Compound & Symmetry & System & Theory & Remark & Result \\
\hline
LaTaN2O & Fmmm, no. 69 & +1% uniaxial strain along [010] & r²SCAN & - & energy relative to the unstrained cell 1.198 meV/atom; uniaxial stress, positive in tension 3.121 GPa \\
Pt2CuAl6 & I4/mmm & +1.5% biaxial strain in the (001) plane & r²SCAN+SOC & doubtful & energy relative to the unstrained cell 4.131 meV/atom \\